LAK on r²SCAN geometries run on amorphous In-Ga-O with In:Ga = 1:1, In atom (bonded to 5 O; 3.29 Å from the defect) at interstitial H (charge +1; as a hydroxyl; nearest metals Ga at 2.4 Å, In at 2.7 Å, Ga at 2.8 Å, In at 2.9 Å and In at 3.1 Å) (remark: such values missed their lab check, which had only other elements; a learned potential made the glass; includes a lasting rearrangement of the glass) finished: quadrupole coupling constant C_Q of ¹¹⁵In = 159 MHz
LAK on r²SCAN geometries run on amorphous In-Ga-Zn-O (In:Ga:Zn = 5:1:3), In atom (bonded to 6 O; 3.91 Å from the defect) at an O vacancy holding one H (charge -1; as H on metal; the missing O was bonded to 2 In, 1 Ga and 1 Zn; nearest metals Ga at 2.0 Å, In at 2.2 Å, In at 2.2 Å, Zn at 2.3 Å and In at 3.4 Å) (remark: such values missed their lab check, which had only other elements; a learned potential made the glass; it may ionize in a larger cell; metals trap two of the electrons, and in HSE06 such forms are almost never as stable as charge +1) finished: quadrupole coupling constant C_Q of ¹¹⁵In = -87 MHz
DFT-r2SCAN run on amorphous In-Ga-Zn oxide (In:Ga:Zn = 1:1:4), In atom (bonded to 6 O at 2.07 to 2.33 Å), defect-free, quenched sample 4 (remark: such values missed their lab check, which had only other elements; a learned potential made the glass) finished: quadrupole coupling constant C_Q of ¹¹⁵In = 87 MHz, quadrupolar asymmetry = 0.21
LAK on r²SCAN geometries run on amorphous In-Ga-Zn-O (In:Ga:Zn = 2:2:1), In atom (bonded to 5 O; 2.80 Å from the defect) at interstitial H (charge -1; as a hydroxyl; nearest metals Zn at 2.5 Å, In at 2.7 Å, In at 2.8 Å, Ga at 2.9 Å and Zn at 2.9 Å) (remark: such values missed their lab check, which had only other elements; a learned potential made the glass; it may ionize in a larger cell; metals trap two of the electrons, and in HSE06 such forms are almost never as stable as charge +1; includes a lasting rearrangement of the glass) finished: quadrupole coupling constant C_Q of ¹¹⁵In = 195 MHz
DFT-r2SCAN run on amorphous In-Zn-O with In:Zn = 5:1, In atom (bonded to 6 O; 3.92 Å from the defect) at an O vacancy holding one H (charge -1; as H on metal; the missing O was bonded to 3 In; nearest metals In at 1.9 Å, In at 2.0 Å, In at 2.4 Å, In at 2.7 Å and Zn at 4.0 Å) (remark: such values missed their lab check, which had only other elements; a learned potential made the glass; the structure isn't a minimum in HSE06; it may ionize in a larger cell; metals trap two of the electrons, and in HSE06 such forms are almost never as stable as charge +1) finished: quadrupole coupling constant C_Q of ¹¹⁵In = 139 MHz, quadrupolar asymmetry = 0.08
LAK on r²SCAN geometries run on amorphous In-Ga oxide (In:Ga = 1:2), In atom (bonded to 5 O; to 6 O without the defect; 2.33 Å from the defect) at an O vacancy holding one H (charge +1; as H on metal; the missing O was bonded to 1 In and 2 Ga; nearest metals Ga at 1.9 Å, Ga at 2.0 Å, In at 2.3 Å, In at 3.3 Å and Ga at 3.5 Å) (remark: such values missed their lab check, which had only other elements; a learned potential made the glass) finished: quadrupole coupling constant C_Q of ¹¹⁵In = 345 MHz
HSE06 on r²SCAN geometries run on amorphous In-Ga-Zn-O (In:Ga:Zn = 4:1:1), In atom (bonded to 5 O; 3.57 Å from the defect) at interstitial H (charge -1; as H on metal; nearest metals In at 1.8 Å, In at 2.0 Å, In at 2.4 Å, In at 3.2 Å and In at 3.6 Å) (remark: such values missed their lab check, which had only other elements; a learned potential made the glass; the structure isn't a minimum in HSE06; usually not the lowest form at this charge; includes a lasting rearrangement of the glass) finished: quadrupole coupling constant C_Q of ¹¹⁵In = 210 MHz
DFT-r2SCAN run on amorphous In-Ga-O with In:Ga = 3:1, In atom (bonded to 6 O; to 5 O without the defect; 2.54 Å from the defect) at interstitial H (charge -1; as a hydroxyl; nearest metals In at 2.5 Å, In at 2.7 Å, In at 2.7 Å, In at 2.7 Å and In at 2.8 Å) (remark: such values missed their lab check, which had only other elements; a learned potential made the glass; it may ionize in a larger cell; metals trap two of the electrons, and in HSE06 such forms are almost never as stable as charge +1) finished: quadrupole coupling constant C_Q of ¹¹⁵In = -178 MHz, quadrupolar asymmetry = 0.41
HSE06 on r²SCAN geometries run on amorphous In-Zn-O with In:Zn = 2:1, In atom (bonded to 5 O; 3.27 Å from the defect) at interstitial H (charge +1; as a hydroxyl; nearest metals In at 2.4 Å, In at 2.7 Å, In at 2.8 Å, In at 2.9 Å and In at 3.3 Å) (remark: such values missed their lab check, which had only other elements; a learned potential made the glass) finished: quadrupole coupling constant C_Q of ¹¹⁵In = -101 MHz
HSE06 on r²SCAN geometries run on amorphous form of InGaZnO4, In atom (bonded to 5 O at 2.02 to 2.55 Å), quenched structure 3, no defects (remark: such values missed their lab check, which had only other elements; a learned potential made the glass) finished: quadrupole coupling constant C_Q of ¹¹⁵In = -128 MHz
LAK on r²SCAN geometries run on amorphous In-Ga-Zn-O (In:Ga:Zn = 3:1:2), In atom (bonded to 6 O; 3.94 Å from the defect) at interstitial H (charge -1; as a hydroxyl; nearest metals Ga at 2.5 Å, In at 2.8 Å, Zn at 2.8 Å, Zn at 3.2 Å and Ga at 3.3 Å) (remark: such values missed their lab check, which had only other elements; a learned potential made the glass; it may ionize in a larger cell; metals trap two of the electrons, and in HSE06 such forms are almost never as stable as charge +1) finished: quadrupole coupling constant C_Q of ¹¹⁵In = 245 MHz
HSE06 on r²SCAN geometries run on amorphous In-Zn-O with In:Zn = 1:2, In atom (bonded to 5 O; 2.70 Å from the defect) at interstitial H (charge +1; as a hydroxyl; nearest metals Zn at 2.4 Å, Zn at 2.6 Å, Zn at 2.6 Å, In at 2.7 Å and Zn at 2.8 Å) (remark: such values missed their lab check, which had only other elements; a learned potential made the glass) finished: quadrupole coupling constant C_Q of ¹¹⁵In = -300 MHz